Computed values

Formula & Space group & Method & E$_f$ [eV atom⁻¹] \\
\hline
Cs$_2$LiIrBr$_6$ & P$\bar{3}$m1 & DFT (r2SCAN) & -1.49 \\